1. wurtzite CdS (P6₃mc, No. 186), substitutional calcium on the cadmium site (Ca_Cd): DD-RSH-CAM (remark: a charge may not be stable; a further charge may be stable) max. stable charge state q 2 e, lowest stable charge state q 0.00 e
2. C₂H₄ on hydroxylated β-phase Ga₂O₃(010), 5.8 terminal and 5.8 bridging OH per nm², molecular adsorption, coverage 0.73 nm⁻²: RPBE-D3//r2SCAN+rVV10 (remark: not checked against measurements) electronic adsorption energy ΔE_ads, exothermic negative -0.41 eV
3. Br-covered Ti(0001) (3.4 Br atoms per nm² on the terrace), etch step *TiBr2 + *Br → TiBr3(g) (the Ti is an adatom, and takes Br from the terrace), surface unit cell of 1.19 nm²: r2SCAN+rVV10 (remark: r2SCAN+rVV10's magnetism here may be an artefact) ZPE(TS) − ZPE(IS) -0.02 eV
4. amorphous InGaZnO₄ quenched at 3 K/ps, Zn atom (bonded to 4 O; 2.36 Å from the defect) at an O vacancy with one H 4.4 Å away (charge +1; as H on metal; the missing O was bonded to 2 Ga and 1 Zn; the metals nearest to the vacant site are Ga at 1.8 Å, Ga at 2.0 Å, Zn at 2.7 Å, Zn at 2.9 Å and Zn at 3.2 Å): HSE06 on r2SCAN geometries (remark: such values missed their lab check; a learned potential made the glass) QCC C_Q for Zn-67 34.2 MHz
5. o-HfO₂ (Pca2₁, No. 29), silicon-titanium pair (Si_Hf–Ti_Hf), charge 0, C1 symmetry, local vibrational mode: the only one, mostly of atoms other than the defect's Si: DFT-r2SCAN (remark: may lie within the host's longitudinal optical band) mode kinetic energy fraction on O at 1.73 Å from the defect's Si 0.29, fractional contribution to the mode kinetic energy from an O atom in the neighbourhood of the defect 0.26, mode kinetic energy fraction on O at 1.86 Å from the defect's Si 0.17, mode kinetic energy fraction on O at 1.71 Å from the defect's Si 0.06
6. SiH₂Cl₂* → SiH₂Cl* + Cl* on Ni/Si-terminated NiSi(111) with 1.9 Me-amd per nm², 1.54 nm² cell, Me-amd: N,N'-dimethylacetamidinate: rev-vdW-DF2 (remark: not checked against measurements; an adsorbed state may be short-lived; the layer rearranges into a higher form than its reference, and a lower one may exist; the search may have missed a lower arrangement of the layer) energy of reaction with all species adsorbed separately -1.04 eV
7. HCOOH adsorbed on bare Ni(111), coverage 1.20 per nm², intact: rev-vdW-DF2 length of the shortest adsorbate-to-surface O-Ni bond 2.00 Å
8. α-cristobalite SiO₂(101) surface with 4.9 single silanol groups per nm², band of the O-H stretch of hydrogen-bonded OH bonded to Si (the higher in wavenumber of 2 such; one mode per cell) at the reacting site after the step O-H* + SiMe3(NEt2) → O-SiMe2(NEt2)* + CH4, 1.6 nm² supercell: r2SCAN+rVV10 (remark: such values missed their lab check in r2SCAN+rVV10; the product may have lower forms; rough for a hydrogen-bonded group) Morse-corrected vibrational frequency 3342 cm-1
9. Lu + Lu system (two neutral atoms in free space), zero of energy at infinitely separated atoms, lowest electronic state obtained: scalar-relativistic PBE0 (remark: not checked against measurements) V(r = 2.6 Å) -0.943 eV
10. attack of aqueous F⁻, accompanied by NH₄⁺, on SiO₂ (modeled by the Si(OSiH₃)(OH)F-OSiH₃ cluster) with rupture of the Si–O bond, associative mechanism, 3 additional explicit waters, preformed etchant complex at 1 mol/L: ωB97M-V/SMD//B3LYP-D4 (remark: this method missed its lab check) electronic energy of the entrance-channel complex relative to the separated-reactant asymptote -50.5 kJ mol⁻¹, electronic energy of the Si–F bond-forming first transition state with respect to the separated reactants -54.6 kJ mol⁻¹, electronic energy of adduct IM1 with respect to the separated reactants -75.3 kJ mol⁻¹, electronic energy of the second transition state (2 hydrogen transfers) with respect to the isolated reactants 0.7 kJ mol⁻¹, Eel(INT2, adduct) − Eel(separated reactants) -2.5 kJ mol⁻¹, third-step (Si–O bond scission) transition-state electronic energy relative to the reactants at infinite separation 1.1 kJ mol⁻¹
11. adatom of Pt on free-standing pentagonal monolayer PdSe₂: r2SCAN+rVV10 favoured charge state q for EF in the middle of the gap 0.00 e
12. anatase TiO₂, substitutional vanadium on the titanium site, charge -1, spin 1, about C2v symmetry, nucleus: Ti with 6 O at 1.93 to 2.01 Å, 3.0 Å from the atom with the most spin, mean of 2 alike: PBEsol on HSE06 geometries Voronoi spin population of the atom 0.016 electrons
13. first transition state in the aqueous cleavage of the Si-Si bond of SiHF-Si on an edge of a ten-atom cage cut from silicon and capped with H, as on a (100) face (a cluster model of silicon) by HF2⁻ with NH4⁺, 3 further explicit waters, etchant at 1 mol/L, its parts already together, associative path; at this point: Si-F forms and H transfer: ωB97M-V/SMD//B3LYP-D4 Si(central)–Si(leaving) Wiberg index 0.96, IAO-derived charge of the silicon center 0.76 e, IAO charge on the leaving Si 0.00 e, Wiberg index for the partially formed Si-F bond 0.19
14. rock-salt MgO, boron-scandium pair (B_Mg–Sc_Mg), global-minimum configuration found for each charge state: DFT-HSE06 (remark: the supercell may bias an open shell's anisotropy; not checked against measurements) shift of the defect formation energy on -1.5% hydrostatic volume change, q = +1, Fermi level pinned at the valence band maximum 90 meV, shift of the defect formation energy on +1.5% hydrostatic volume change, q = +1, Fermi level pinned at the valence band maximum -90 meV, change in defect formation energy at -2% biaxial strain in the (001) plane, most favorable orientation, charge state +1, Fermi level at the VBM 179 meV, change in defect formation energy at +2% biaxial strain in the (001) plane, most favorable orientation, charge state +1, Fermi level at the VBM -158 meV, formation energy at -1% strain under [110] uniaxial stress relative to the unstrained crystal, charge state +1, energetically most favourable orientation, Fermi level at the valence band maximum 38 meV, formation energy at +1% strain under [110] uniaxial stress relative to the unstrained crystal, charge state +1, energetically most favourable orientation, Fermi level at the valence band maximum -30 meV
15. second transition state in the aqueous cleavage of the Si-Si bond of Si(OH)3-SiH2CH3 (a cluster model of carbon-doped silicon) by F⁻, 3 further explicit waters, etchant at 1 mol/L, associative path; at this point: Si-Si breaks: B3LYP-D4/C-PCM distance between the central Si and the leaving Si 3.185 Å, absolute value of the imaginary frequency 158 cm-1
16. AlN(0001) with 3/4 ML of F (1 ML = one per top-layer Al atom), surface Al atom (bonded to 3 N and F; 1.8 Å below the adsorbate-free surface's top heavy atom) beside intact adsorbed HNMe2, θ = 1.00 nm⁻²: r2SCAN ΔSCF on r2SCAN+rVV10 geometries (remark: its lab check passed, but had no case like this; the slab has an unscreened polarization field; a bond of the surface opens) core-hole screening contribution to the Al 2p3/2 BE shift relative to the substrate signal 0.30 eV
17. P6₃mc phase of ZnO with 1.39% of its zinc atoms replaced by molybdenum (5.9×10²⁰ cm⁻³), regular array of uncharged dopant atoms, r2SCAN-optimized cell of the undoped host, site point group 3m, spin-orbit effects omitted: LAK on r2SCAN geometries (remark: not checked against measurements) projection of the CBM state onto Mo 0.8 %, CBM spin splitting (minority − majority) 0.014 eV
18. wurtzite InN (P63mc), V on In's site, charge +2, no free-carrier scattering, 1e20 defects/cm³: PBEsol (partly with r2SCAN force constants) + T-matrix and Boltzmann transport (remark: the same calculation in r2SCAN missed its lab check on dopants that give free carriers; the defect's scattering is probably a little low; the change in the bonds probably reaches beyond the atoms calculated; from a small supercell, whose images affect the defect strongly; the host's gap nearly or wholly closes in this functional) average rate of phonon scattering by defects at 0.5 THz 0.017 ns⁻¹, average rate of phonon scattering by defects at 1 THz 0.30 ns⁻¹, average rate of phonon scattering by defects at 1.5 THz 1.9 ns⁻¹, average rate of phonon scattering by defects at 2 THz 7.8 ns⁻¹, average rate of phonon scattering by defects at 3 THz 48 ns⁻¹, average rate of phonon scattering by defects at 4 THz 77 ns⁻¹
19. cubic GaAs, iridium interstitial (Irᵢ), charge -1, atom: As with 4 Ga at 2.41 to 2.79 Å and 1 Ir at 2.48 Å, 2.5 Å from the defect: PBEsol ΔSCF on r2SCAN geometries (remark: such values missed their lab check; one k-point can split like atoms by about 0.3 eV) As 3d XPS chemical shift relative to the defect-free host -0.40 eV
20. a Ga dangling bond (backed by three N) near the interface of HfO2 on GaN(0001), 0.7 Å into the GaN from interface 1, the Ga face, (0001), of GaN against HfO2, total charge 0, reaction: Ga-H → bare Ga + H on a nearby anion: RPBE (remark: one path at one site in one model; not checked against measurements) energy barrier from the initial state to the transition state 1.73 eV
21. the reaction SiH(CH3)3* → SiH(CH3)2* + CH3* on Ir(111) precovered with 7.8 Si per nm², 1.03 nm² cell: RPBE//rev-vdW-DF2 apparent activation energy relative to the gas-phase reactant 1.65 eV, change in apparent activation energy relative to the clean surface, both measured from the gas phase -0.06 eV
22. amorphous In-Ga oxide (In:Ga = 2:1), O atom (bonded to 2 In and 1 Ga; 3.61 Å from the defect) at interstitial H (charge -1; as H on metal; nearest metals Ga at 1.7 Å, In at 1.9 Å, In at 2.9 Å, In at 3.2 Å and Ga at 3.6 Å): DFT-r2SCAN (remark: not checked against measurements; a learned potential made the glass; usually not the lowest form at this charge; without the cell's charged background, about 0.2 eV higher per unit of positive charge; with the core hole its sign may differ) initial-state O 1s core-level binding energy shift relative to the O average in the defect-free film -0.27 eV, change in the atom's initial-state O 1s binding energy on introducing the defect -0.33 eV
23. interstitial N near the Si₄O₅N₂/Si(001) interface, 1.5 Å into Si from interface 2, 3 Si bonds at q = +1, 2 Si bonds at q = -1: HISS (remark: one site in one model; shallow levels aren't counted; includes a wider rearrangement of the stack; its rebonding leaves an atom further out short of a bond; the defect moves or rebonds away from this site) thermodynamically stable charge state with the Fermi level at the Si valence band maximum 1 e, equilibrium charge state at EF = EC in Si -1 e
24. hydroxylated hexagonal La2O3(0001), with 10.0 OH per nm², N atom (in C4H12N2Zr; bonded to 2 C and Zr; one of 2 alike) of the adsorbed product of the step O-H* + O-Zr(NMe2)3* → (O)2Zr(NMe2)2* + HNMe2 (earlier: Zr(NMe2)4 binds at O-H and loses NMe2 as HNMe2), coverage 0.83 per nm²: r2SCAN ΔSCF on r2SCAN+rVV10 geometries (remark: not checked against measurements; one of several forms of this termination; the surface is metastable, as it has a lower form; the product may have lower forms; a little less sure, as it converged slowly) ΔEb(N 1s) vs. gas-phase Zr[N(CH3)2]4 (N bonded to 2 C and Zr) -1.94 eV, final-state (screening) part of the N 1s shift relative to N bonded to 2 C and Zr in gaseous Zr(NMe2)4 -0.67 eV